CoIBr (space group Pna21) | a study of an altermagnet's splitting in HSE06 (with r²SCAN's k-mesh correction) (remark: from a coarse k-mesh) | average altermagnetic spin splitting (HSE06) 0.029 eV
monoclinic AlCr3O6 (space group P2) | a study of an altermagnet's splitting in HSE06 (with r²SCAN+U's k-mesh correction) | average altermagnetic spin splitting (HSE06) 0.027 eV
CsMnSb (space group P4/nmm) | a test of r²SCAN+rVV10's magnetic order (no splitting calculated) | average altermagnetic spin splitting (HSE06) 0.000 eV
orthorhombic VCl3 (space group Fddd) | a test of r²SCAN+U+rVV10's magnetic order (no splitting calculated) | average altermagnetic spin splitting (HSE06) 0.000 eV
tetragonal CsV2Se2F (space group P4/mmm) | a test of r²SCAN's magnetic order (no splitting calculated) | average altermagnetic spin splitting (HSE06) 0.000 eV
monoclinic FeVO3(OH) (space group Cc) | a test of r²SCAN+U's magnetic order (no splitting calculated) | average altermagnetic spin splitting (HSE06) 0.000 eV
orthorhombic KMn2H5 (space group I222) | a study of an altermagnet's splitting in HSE06 (with r²SCAN's k-mesh correction) (remark: from a coarse k-mesh) | average altermagnetic spin splitting (HSE06) 0.117 eV
K2PbCuCl6 (space group P21/c) | a test of r²SCAN+rVV10's magnetic order (no splitting calculated) | average altermagnetic spin splitting (HSE06) 0.000 eV
monoclinic CrV2F6 (space group P2_1/c) | a test of r²SCAN+U+rVV10's magnetic order (no splitting calculated) | average altermagnetic spin splitting (HSE06) 0.000 eV
Cu2BeO3 (space group Cmc21) | a test of r²SCAN's magnetic order (no splitting calculated) | average altermagnetic spin splitting (HSE06) 0.000 eV
orthorhombic FeCrCl4 (space group P2_12_12) | a test of r²SCAN+U+rVV10's magnetic order (no splitting calculated) | average altermagnetic spin splitting (HSE06) 0.000 eV
Na4AgVCl8 (space group Cmmm) | a test of r²SCAN+rVV10's magnetic order (no splitting calculated) | average altermagnetic spin splitting (HSE06) 0.000 eV
tetragonal LiSr2FeN2 (space group P4_2/mnm) | a study of an altermagnet's splitting in HSE06 (with r²SCAN's k-mesh correction) | average altermagnetic spin splitting (HSE06) 0.060 eV
orthorhombic CsFeS2 (space group Immm) | a test of r²SCAN's magnetic order (no splitting calculated) | average altermagnetic spin splitting (HSE06) 0.000 eV
RuSF3 (space group Cc) | a study of an altermagnet's splitting in HSE06 (with r²SCAN's k-mesh correction) (remark: from a coarse k-mesh) | average altermagnetic spin splitting (HSE06) 0.049 eV
orthorhombic Mn2CrCl6 (space group Pnnm) | a study of an altermagnet's splitting in HSE06 (with r²SCAN+U's k-mesh correction) | average altermagnetic spin splitting (HSE06) 0.129 eV
double perovskite La2CoRuO6 | a test of r²SCAN's magnetic order (no splitting calculated) | average altermagnetic spin splitting (HSE06) 0.000 eV
orthorhombic MnBrCl (space group P2_12_12) | a study of an altermagnet's splitting in HSE06 (with r²SCAN+U+rVV10's k-mesh correction) (remark: from a coarse k-mesh) | average altermagnetic spin splitting (HSE06) 0.068 eV
orthorhombic Mn2SnOF4 (space group Imm2) | a study of an altermagnet's splitting in HSE06 (with r²SCAN's k-mesh correction) (remark: from a coarse k-mesh) | average altermagnetic spin splitting (HSE06) 0.010 eV
monoclinic NiVO(PO4) (space group C2/c) | a test of r²SCAN+U's magnetic order (no splitting calculated) | average altermagnetic spin splitting (HSE06) 0.000 eV
orthorhombic KNiVO4 (space group Pna2_1) | a study of an altermagnet's splitting in HSE06 (with r²SCAN's k-mesh correction) (remark: from a coarse k-mesh) | average altermagnetic spin splitting (HSE06) 0.016 eV
monoclinic Co2VO5 (space group C2/c) | a study of an altermagnet's splitting in HSE06 (with r²SCAN+U's k-mesh correction) (remark: from a coarse k-mesh) | average altermagnetic spin splitting (HSE06) 0.112 eV
monoclinic WO2 (space group P2_1/c) | a test of r²SCAN+U's magnetic order (no splitting calculated) | average altermagnetic spin splitting (HSE06) 0.000 eV
orthorhombic CsIrO4 (space group Ima2) | a test of r²SCAN+rVV10's magnetic order (no splitting calculated) | average altermagnetic spin splitting (HSE06) 0.000 eV